Simulation summary

- rhombohedral MgSn2 (R32), indium substitutional on magnesium (InMg), substituted fraction x = 1/8: r²SCAN (remark: doubtful: it includes the strain energy of another functional's geometry) energy of substitution 0.2 eV
- CdGeP2 chalcopyrite, copper substitutional on germanium (CuGe), substituted fraction x = 1/10: r²SCAN energy of substitution 2.0 eV
- CaLa3Bi4 (Pm-3m), Y substituting for La, 1 in 12: SOGGA (remark: doubtful: it includes the strain energy of another functional's geometry) energy of substitution 0.2 eV
- orthorhombic YCo2In (Pmma), cadmium substitutional on indium (CdIn), substituted fraction x = 1/8: r²SCAN energy of substitution 0.2 eV
- orthorhombic NbFeIrNi (Pmmm), platinum substitutional on nickel (PtNi), substituted fraction x = 1/8: r²SCAN energy of substitution -0.6 eV
- MgCdZn2O4 (I-4), N substituting for O, 1 in 16: GGA-PBEsol energy of substitution 4.8 eV
- tetragonal Ti3RhZn2 (P4mm), mercury substitutional on zinc (HgZn) (next to 1 Rh, 9 Ti and 4 Zn), substituted fraction x = 1/8: GGA-PBEsol energy of substitution 0.2 eV
- Sr2PbO4-type Cd2SnO4, vanadium substitutional on tin, substituted fraction x = 1/4: r²SCAN+rVV10 energy of substitution -1.7 eV
- trigonal Ga7AlSe6S2 (P3m1), bismuth substitutional on sulfur (BiS) (next to 3 Ga), substituted fraction x = 1/6: r²SCAN+D3(BJ) energy of substitution 2.6 eV
- hexagonal Ba5Ga2Al3Sn (P-6m2), thallium substitutional on gallium (TlGa), substituted fraction x = 1/6: r²SCAN energy of substitution 0.2 eV
- monoclinic Au3O4 (P2_1/c), platinum substitutional on gold (PtAu) (site 2 of 2), substituted fraction x = 1/12: r²SCAN+SOC (remark: doubtful: it includes the strain energy of another functional's geometry) energy of substitution -1.0 eV
- Sr2NiPoO6 (C2/m), Se substituting for O (5-fold site), 1 in 18: HSE energy of substitution 3.0 eV
- monoclinic AuSb3Se3 (P2_1/m), tin substitutional on antimony (SnSb) (next to 2 Au and 3 Se), substituted fraction x = 1/12: HSE energy of substitution -0.3 eV
- Nb3ReSe8, bismuth substitutional on niobium (BiNb) (site 3 of 3) in a sheet, substituted fraction x = 1/9: GGA-PBEsol energy of substitution 3.4 eV
- triclinic Nb2W2S5Se3 (P1), phosphorus substitutional on selenium (PSe) (site 1 of 3), substituted fraction x = 1/6: r²SCAN+rVV10 energy of substitution 1.4 eV
- TaAs (I41md), Ti substituting for Ta, 1 in 18: GGA-PBEsol (remark: doubtful) energy of substitution -0.7 eV
- orthorhombic InAl3PAs3 (Pmm2), zinc substitutional on aluminum (ZnAl) (site 3 of 3), substituted fraction x = 1/12: GGA-PBEsol energy of substitution 1.2 eV
- rocksalt TaC, silicon substitutional on carbon (SiC), substituted fraction x = 1/27: PET-MAD-S 1.6 (machine-learned potential) energy of substitution 3.0 eV
- Hf5Co2Sb (Fmmm), Mo substituting for Hf (3-fold site), 1 in 20: HSE (remark: doubtful: it includes the strain energy of another functional's geometry) energy of substitution 1.2 eV
- Zr3AlC2 MAX phase (P6_3/mmc), magnesium substitutional on aluminum (MgAl), substituted fraction x = 1/6: HSE energy of substitution 1.1 eV
- cubic SiC2N4 (Pn-3m), lithium substitutional on carbon (LiC), substituted fraction x = 1/16: r²SCAN+rVV10 energy of substitution 4.5 eV
- tetragonal CuHg2BSe4 (I-4), zinc substitutional on copper (ZnCu), substituted fraction x = 1/5: r²SCAN+SOC energy of substitution -0.3 eV
- rhombohedral Hf2Ti3Rh (R-3m), cobalt substitutional on rhodium (CoRh), substituted fraction x = 1/4: GGA-PBEsol energy of substitution 1.0 eV
- orthorhombic TaPt (Pmma), aluminum substitutional on platinum (AlPt), substituted fraction x = 1/16: GGA-PBEsol energy of substitution 0.8 eV